r2SCAN run on gallium(II) telluride (GaTe) (R3m, No. 160) finished: ion-clamped dielectric constant (r²SCAN) = 7.93; vs measured: GaTe (C2/m): electronic permittivity = 6.2
r2SCAN+rVV10 run on Cs2SrTa2O7 (I4/mmm), (001) surface finished: E_vac − E_VBM = 3.12 eV